Simulation summary

According to DFT (r2SCAN), Al7 Ru8 Si1 Ta2 (space group Amm2, no. 38) has a magnetic moment of 0.00 μB per atom.

At the DFT (r2SCAN) level, TiMoN2 (space group Pnma) shows a magnetic moment of 0.00 μB per atom.

According to DFT (r2SCAN), Pb2SiO5 (space group C2/c) has a magnetic moment of 0.00 μB per atom.

According to DFT (r2SCAN), TaWPt2 (space group P4/mmm) has a magnetic moment of 0.00 μB per atom.

At the DFT (r2SCAN) level, Ge1 Os4 Si3 (space group P2_1, no. 4) shows a magnetic moment of 0.00 μB per atom.

At the r2SCAN+U level, Mg24Zn4PdV3O32 (space group Immm) (remark: the magnetic order is undecided) shows a magnetic moment of 0.05 μB per atom.

At the DFT (r2SCAN) level, Mn1 Si1 Th1 (space group Pnma, no. 62) shows a magnetic moment of 0.00 μB per atom.

According to DFT (r2SCAN), ErLuNi (space group Pnma) (remark: 4f moments left out) has a magnetic moment of 0.00 μB per atom.

At the r2SCAN+rVV10 level, As2 Si1 Te4 (space group P4_2/m, no. 84) shows a magnetic moment of 0.00 μB per atom.

According to DFT (r2SCAN), B8 Bi1 Hf5 In1 (space group P3m1, no. 156) has a magnetic moment of 0.00 μB per atom.

According to r2SCAN+rVV10, Ag1 I1 In31 P31 (space group R3m, no. 160) has a magnetic moment of 0.00 μB per atom.

According to DFT (r2SCAN), IrIn3 (space group Pnma) has a magnetic moment of 0.00 μB per atom.